Calculated properties

Crystal	Space group	Functional	Result
rhombohedral Lu4Ca3O9	No. 146	r2SCAN + spin-orbit coupling	valence spin splitting 0.00 meV; conduction spin splitting 0.00 meV
orthorhombic SnAgTeS4	No. 74	r2SCAN meta-GGA	mean Bader basin volume (Ag) 22.8 Å³; mean Bader basin volume (Sn) 17.0 Å³; mean Bader basin volume (Te) 21.3 Å³; mean Bader basin volume (S) 26.8 Å³